{"compound": "CO/a-InGaZnO₄ with 6.9 surface OH groups per nm²", "system": "intact molecule, surface coverage 0.86 nm^-2", "method": "r2SCAN+rVV10", "remark": "one small patch, and a learned potential made the glass; the surface is metastable, as it has a lower form; at best metastable, as a reacted form is lower in r2SCAN+rVV10; a bond of the surface opens", "shortest bond length between an C atom of the adsorbate and an Ga atom of the surface [Å]": 2.00, "shortest bond length between an C atom of the adsorbate and an O atom of the surface [Å]": 1.36, "largest C-O bond length change upon adsorption [Å]": 0.076}
{"compound": "AlMe3 adsorbed on bare GaN(10-10)", "system": "coverage 1.01 per nm², intact", "method": "r2SCAN+rVV10", "remark": "partly dissociated, with a bond stretched by over 18%; at best metastable, as a reacted form is lower in r2SCAN+rVV10", "shortest bond length between an C atom of the adsorbate and an Ga atom of the surface [Å]": 2.00, "shortest bond length between an Al atom of the adsorbate and an N atom of the surface [Å]": 1.89, "largest Al-C bond length change upon adsorption [Å]": 0.512, "largest C-H bond length change upon adsorption [Å]": 0.011}